First-principles data

Within DFT-r2SCAN, fluorite-type SrCl2 is found to have a bulk modulus B of 38 GPa. Experimentally, it has a bulk modulus of 36 GPa (fluorite, 298 K, isothermal, from single-crystal constants, Brillouin scattering elastic constants).
Ni2Cu3 (C2/m) ((001) biaxial strain, ε = -2%) was studied in MACE-MPA-0 (machine-learned potential), where its volume equals 11.3 Å3/atom.
InB5N3P3 (Amm2) was studied in rVV10, where its DOS within ~0.4 eV of EF equals 0.312 states/eV per atom.
SbVS4 (P-6m2) (moments aligned ferromagnetically) was studied in DFT-r2SCAN, where its calculated energy gap equals 0.00 eV.
BaSrHf2O6 (Amm2) was studied in DFT-PBEsol (remark: doubtful: it includes the strain energy of another functional's geometry), where its formation energy from the elements equals -3.38 eV atom⁻¹.
Within rVV10, Sn3CuO4 (P4mm) is found to have a mass density of 5.800 g/cc, a ⟨dNN⟩ of 2.156 angstrom, a lattice constant a of 3.884 angstrom, a c of 9.180 angstrom and a mean bond length between the Cu site and its 4 nearest neighbours of 1.975 angstrom.
Within PET-OMAD-S (machine-learned potential), TiAl3-type TaGa3 ((001) biaxial strain, ε = +2%) (remark: without LO-TO splitting) is found to have a highest Γ-point phonon frequency of 193 cm^-1.
Within DFT-HSE06, an atomically thin sheet of GeSSe (both in-plane lattice constants changed by -3%) (remark: doubtful: the result may owe much to the strain of another method's geometry) is found to have a calculated energy gap of 0.27 eV.
Ti2N2O (Cmc21) (-1% uniaxial strain parallel to [100]) was studied in LDA+U (remark: doubtful: the k-points may have missed a band edge, or a crossing of bands), where its me* equals 0.86 m0.
Within MACE-MPA-0 (machine-learned potential), Sr4AgCuO8 (C2/m) is found to have a lowest optical phonon frequency at Γ (imaginary shown as negative) of 80.18 cm^-1.
Ca4PNbS8 (C2/m) was studied in DFT-PBE, where its formation energy from the elements equals -1.26 eV atom⁻¹.
Cd4S2SeTe (Cm) ((001) in-plane biaxial strain of -3%, no out-of-plane cell relaxation) was studied in PET-OMat-S (machine-learned potential), where its strain energy equals 17.60 meV per atom and its ⟨σ∥⟩ (tension positive) equals -3.413 GPa.
TlGaSe2 (I222) (+1% uniaxial strain along [010]) was studied in DFT-PBE, where its calculated direct band gap equals 0.591 eV.
Within DFT-r2SCAN, SnSiO4 (P2) is found to have a calculated energy gap of 2.90 eV.
Within DFT-PBE, an atomically thin sheet of GeIn2Te4 is found to have an average two-dimensional elastic modulus E2D of 70.70 N/m.
Al5P3As2 (R3m) was studied in PET-OMAD-S (machine-learned potential), where its elastic stiffness constant C44 equals 34.56 GPa, its Poisson's ratio (Hill) equals 0.281, its Vickers hardness predicted by an empirical model equals 5.960 GPa, its longitudinal wave velocity of the polycrystalline aggregate equals 6.650 km s⁻¹, its polycrystalline transverse sound velocity equals 3.670 km s⁻¹ and its θD from the mean sound velocity equals 438.5 K.